Calculated properties

(010)-oriented Ti4In surface in Immm, 7.8 Å film by BLYP => WF 3.5 eV
NbAu2Ag, (110)-cut slab, about 8 Å thick by GGA-PBEsol => WF 4.6 eV
(100)-oriented SnTe3 surface in P4/nmm, 4.4 Å film by r²SCAN+SOC (remark: doubtful) => WF 4.0 eV
(0001)-oriented MgAg3Zn3 surface in P6_3/m, 9.0 Å film by optPBE-vdW => WF 4.6 eV
PdNiSn2 in P-3m1, (10-10) surface, 13.9 Å film by BEEF-vdW => WF 4.4 eV
(11-20)-oriented TaV3Ga2C2 surface in P3m1, 4.4 Å film by r²SCAN+D3(BJ)-ATM => WF 4.0 eV
(110)-oriented Fe2Co2Ni surface in I4mm, 6.9 Å film by r²SCAN+rVV10 => WF 4.5 eV
(100)-oriented Sr2CuO2ClBr surface in I4mm, 3.9 Å film by GGA-PBEsol (remark: doubtful) => WF 5.0 eV
SbSeO, Pb incorporated on the Sb sublattice (Pb_Sb) in a sheet, 1 in 10 by LDA (remark: doubtful) => WF 4.9 eV
(10-10)-oriented HfZr2 surface in P6/mmm, 8.6 Å film by r²SCAN => WF 3.2 eV
(11-20)-oriented Ag3Cu4 surface in R-3m, 5.5 Å film by r²SCAN (remark: doubtful: the k-mesh, or the interpolation on it, may be too coarse) => WF 4.2 eV
Y5Cu4Al in P4/mmm, (110) surface, 7.3 Å film by GGA-PBEsol => WF 3.4 eV
(001)-oriented CrAl2 surface in I4_1/amd, 17.3 Å film by LDA => WF 4.5 eV
(001)-oriented Zr4Al surface in I4/m, 4.2 Å film by TM => WF 3.4 eV
(001)-oriented ZrNiGe surface in P4/nmm, 12.8 Å film by GGA-PBEsol => WF 3.1 eV
(101)-oriented BaScAu surface in P4/nmm, 12.1 Å film by BEEF-vdW => WF 3.2 eV
RhPt3Pd3 in R-3, (10-11) surface, 11.4 Å film by r²SCAN => WF 5.4 eV
(110)-oriented AuSb surface in Fm-3m, 6.0 Å film by HSE (remark: doubtful) => WF 4.6 eV
(10-10)-oriented Mg6Pt2Ag surface in P-3m1, 8.0 Å film by HSE12 => WF 3.8 eV
(110)-oriented ZnAl3 surface in P4/mmm, 10.0 Å film by r²SCAN => WF 4.4 eV
(001)-oriented ZrCoGe surface in Pnma, 10.7 Å film by HSEsol => WF 3.4 eV
(10-11)-oriented PdAu2 surface in R-3m, 6.1 Å film by r²SCAN => WF 5.1 eV
(010)-oriented Hf2NbVN4 surface in Cm, 4.7 Å film by rMS-RPBEl => WF 3.3 eV
(110)-oriented rutile vanadium dioxide surface, 9.6 Å film by HSE => WF 6.3 eV [expt.: VO2 (P21/c): work function = 4.81 eV]
(11-20)-oriented FeCo4Ni2 surface in R3m, 3.7 Å film by GGA-PBEsol => WF 4.5 eV
(010)-oriented PrAuAl surface in Pnma, 4.5 Å film by GGA-PBEsol => WF 3.5 eV
(100)-oriented LaIr2GeSi surface in I4mm, 4.1 Å film by HISS (remark: doubtful) => WF 4.2 eV
(100)-oriented BaPt4Si4 surface in I4/m, 12.7 Å film by optPBE-vdW => WF 4.4 eV
(100)-oriented LaFeCN surface in P4/nmm, 7.2 Å film by r²SCAN => WF 2.9 eV
(110)-oriented VTiSi4 surface in F222, 6.0 Å film by rMS-RPBEl => WF 4.2 eV
(101)-oriented La2SbO2 surface in I4/mmm, 11.5 Å film by GGA-PBEsol (remark: doubtful) => WF 2.0 eV
Nb8Ru, (101)-cut slab, about 9 Å thick ({310} on the underlying cubic axes), with Ta for the outermost Nb by vdW-DF3-opt1 => WF 4.0 eV